DFT results

nickel monosilicide in Pmmn, Co incorporated on the Ni sublattice, 1-in-16 replacement
functional: r2SCAN
electronic DOS in a window of about ±0.4 eV centered on the Fermi energy: 0.234 states/eV per atom

SrAu3Ga2 in P6/mmm
functional: TM
remark: doubtful
electronic DOS in a window of about ±0.4 eV centered on the Fermi energy: 0.447 states/eV per atom

AgZn7Ga4 in P-3m1, neutral Zn-site vacancy (site 2 of 4), 48-atom supercell
functional: PBEsol
electronic DOS in a window of about ±0.4 eV centered on the Fermi energy: 0.328 states/eV per atom

Sc4IrNi2 in R-3m, neutral H interstitial, 28-atom supercell
functional: PBEsol
electronic DOS in a window of about ±0.4 eV centered on the Fermi energy: 0.617 states/eV per atom